Calculated properties

Cu3AsS4 (P-43m), Na substituting for As, 1 in 4 by SevenNet-l3i5 (machine-learned potential) -> substitution energy -0.33 eV
In5AlAs2Sb4 (P1, #1), V_Sb^0 (site 4 of 4), vs. pure elements, 36 atoms/cell by HSE (remark: doubtful: it includes the strain energy of another functional's geometry) -> formation energy 3.36 eV